Crystal & Space group & System & Functional & Remark & Result \\
\hline
amorphous InGaZnO4 (cooled at 270 K/ps) & - & O atom (bonded to 1 In, 1 Ga and 1 Zn; 3.74 Å from the defect) at interstitial H (charge +1; as a hydroxyl; nearest metals Zn at 2.6 Å, In at 2.6 Å, In at 2.7 Å, Zn at 2.9 Å and Ga at 3.2 Å) & HSE06 on r2SCAN geometries & such values missed their lab check; a learned potential made the glass; includes a lasting rearrangement of the glass & C_Q (e²qQ/h) of ¹⁷O 4.81 MHz \\
single Mo adatom on Mo(110) with 25% of the surface-layer atoms replaced by Bi & - & - & r2SCAN+rVV10 & not checked against measurements; the adatom is metastable, as it's lower once it enters or rearranges the surface; it may sink or react before it hops; the adatom is partly embedded, or the surface buckles under it; the added element's arrangement is assumed & adatom migration barrier for hopping in the most favorable direction 1.307 eV \\
ZnO (P63mc) with Lu on 1.39% of the Zn sites (5.9×10²⁰ cm⁻³) & - & periodic array of neutral dopants, at the undoped r2SCAN lattice, no spin-orbit coupling & TASK on r2SCAN geometries & not checked against measurements & dopant-induced energy shift of the lowest-lying state split from the valence-band edge -0.272 eV; spectral weight in the lowest-energy level arising from valence band edge splitting 11 %; doping shift ΔE$_{v}$ of the second-lowest-energy component of the split VB edge 0.018 eV; weight of the second-lowest split VBM level in the spectral function 85 % \\
zirconium diboride & P6/mmm, #191 & C$_{i}$ center, most stable site, C next to 2 B & DFT (r2SCAN) & - & lowest of the three local vibrational mode energies of C (host atoms fixed) 59 meV; C vibrational energy ħω (middle of three modes, frozen host lattice) 64 meV; highest C vibrational frequency ħω in the rigid-lattice approximation 177 meV \\
amorphous-phase Ga$_{2}$O$_{3}$ & - & Ga atom (bonded to 4 O; 3.06 Å from the defect) at an O vacancy holding two H (charge +2; as one H on metal and a hydroxyl; the missing O was bonded to 3 Ga; nearest metals Ga at 1.8 Å, Ga at 1.9 Å, Ga at 2.3 Å, Ga at 3.0 Å and Ga at 3.7 Å) & DFT (r2SCAN) & such values missed their lab check; a learned potential made the glass & ⁷¹Ga C_Q -16.2 MHz; asymmetry parameter of the nuclear quadrupole interaction 0.55 \\
hydrogen interstitial defect in amorphous In-Si-Zn oxide of metal composition In:Si:Zn = 3:1:2 & - & - & DD-PBE0 & a learned potential made the glass; not checked against measurements & site-to-site standard deviation of the charge transition level ε(+1/-1) with the -1 state restricted to the hydride 0.29 eV \\
Ba/W co-substituted Pca2₁ HfO$_{2}$ (Ba on 3.12% of cation sites, W on 3.12% of cation sites) & - & stress-free, one quasi-random Hf30BaWO64 cell, uniform polarization reversal with oxygen crossing the cation planes, through Pbcm & r2SCAN+rVV10 & this method missed its lab check; real films switch at far lower fields & E$_{c}$,int from the path's maximum slope, forward direction 17.3 MV/cm; E$_{c}$,int from the path's maximum slope, backward direction 19.3 MV/cm \\
the reaction Ru(acac)2* + H* → Ru(acac)* + Hacac* on Al/Ru-terminated RuAl(110) & - & Hacac: acetylacetone (enol), acac: acetylacetonate & r2SCAN+rVV10//rev-vdW-DF2 & the same calculation in rev-vdW-DF2 missed its lab check; the saddle is only one stage's, and another may be higher; DFT didn't follow the whole path; the slab's lower magnetic state isn't used & activation energy relative to the separately adsorbed reactants 2.47 eV \\
OH-terminated m-ZrO$_{2}$($\bar{1}$11) (4.5 bridging OH nm⁻²) & - & F atom (bonded to Hf; one of 2 alike) of intact adsorbed HfF4, coverage 0.75 per nm² & PBEsol ΔSCF on r2SCAN+rVV10 geometries & its lab check passed, but had no case like this; a bond of the surface opens & binding energy E$_{b}$ of the fluorine 1s level with respect to the vacuum level of the surface without adsorbates (calibrated to one measured line) 689.59 eV \\
monoclinic hafnium oxide & - & Ba$_{Hf}$–Nb$_{Hf}$ pair, in its lowest form at each charge & hybrid DFT (HSE06) & the supercell may bias an open shell's anisotropy; it may have changed its form; not checked against measurements & CTL (-1/-2) referenced to the valence band edge, -2% in-plane biaxial strain on (001) 4.534 eV \\
Ti$_{2}$AlC (titanium aluminum carbide) & P6$_{3}$/mmc, #194 & Re$_{Al}$ center & PBEsol on r2SCAN geometries & not checked against measurements & dissolution energy of Re with elemental bulk Re and Al as reference states 2.10 eV \\
*(CH3)2NNH2 → *CH3N(CH2)NH2 + *H on Ru(0001) predosed with oxygen to 9.8 atoms nm⁻² & - & 1.02 nm² cell & harmonic transition-state theory on r2SCAN+rVV10//rev-vdW-DF2 & the same calculation in rev-vdW-DF2 missed its lab check on clean surfaces' barriers; any barrier to entering the layer is left out; may be too fast, as any rise to the separated fragments isn't counted & log10 γ (reaction probability per gas-phase collision with the surface, no blocking by the layer, 300 °C) 0.0 \\
hydroxylated wurtzite ZnO(0001) (5.6 bridging OH/nm²) & - & band of the O-H stretch of weakly hydrogen-bonded OH bonded to three Zn (one mode per cell) at the reacting site after the step O-H* + SiMe3(NMe2) → O-SiMe3* + HNMe2, 1.1 nm² cell & DFT (PBEsol) & not checked against measurements; the slab has an unscreened polarization field; the product may have lower forms; rough, from few k-points & infrared band strength per cell, summed over the two in-plane axes 41 km/mol \\
Pt(PF$_{3}$) adsorbed on Si-terminated PtSi(011) (axes b < a < c) carrying 10.1 preadsorbed Si per nm² & - & 1.58 nm² cell & rev-vdW-DF2 & - & Bader net charge Q$_{ads}$ -0.95 e; Δφ on adsorption 0.18 eV; upper end of the adsorbate's harmonic vibrational spectrum 824 1/cm \\
amorphous ternary oxide containing indium and zinc in a mole ratio of 1 to 3 & - & O atom (bonded to 1 In and 3 Zn; 3.42 Å from the defect) at an O vacancy holding one H (charge -1; as H on metal; the missing O was bonded to 1 In and 3 Zn; nearest metals In at 1.5 Å, Zn at 1.8 Å, Zn at 1.9 Å, Zn at 2.2 Å and In at 3.3 Å) & DFT (r2SCAN) & not checked against measurements; a learned potential made the glass; it may ionize in a larger cell; metals trap two of the electrons, and in HSE06 such forms are almost never as stable as charge +1; without the cell's charged background, about 0.2 eV higher per unit of positive charge; with the core hole its sign may differ & O 1s binding energy shift in the initial-state approximation, relative to the O mean in the pristine film -0.11 eV; ΔE$_{B}$(O 1s, initial state) with respect to the same site in the defect-free cell 0.04 eV \\
reaction Ir(EtCp)(chd)* → Ir(chd)* + (EtCp)* on Ir(211) precovered with 7.7 NH per nm² & - & 1.82 nm² cell, chd: 1,3-cyclohexadiene & optB88-vdW//rev-vdW-DF2 & the same calculation in rev-vdW-DF2 missed its lab check on clean surfaces' barriers & TS energy vs. gas-phase reactant -1.41 eV \\